[r2SCAN+rVV10] K2CaMgAs2 (P-4m2, no. 115): mean Bader charge on potassium atoms = 0.75 e, mean Bader charge on calcium atoms = 1.34 e, mean Bader charge on magnesium atoms = 1.51 e, mean Bader charge on arsenic atoms = -2.18 e
[r2SCAN meta-GGA] Ti8V2Ir (C2/m, no. 12): mean Bader charge on titanium atoms = 0.59 e, mean Bader charge on vanadium atoms = -0.84 e, mean Bader charge on iridium atoms = -3.08 e
[r2SCAN meta-GGA] Mg6Ni5Rh (Cmmm): mean Bader charge on magnesium atoms = 1.56 e, mean Bader charge on nickel atoms = -1.46 e, mean Bader charge on rhodium atoms = -2.07 e
[r2SCAN meta-GGA] RuRh2Al3 (P4/mmm, no. 123): mean Bader charge on ruthenium atoms = -2.33 e, mean Bader charge on rhodium atoms = -1.97 e, mean Bader charge on aluminum atoms = 2.09 e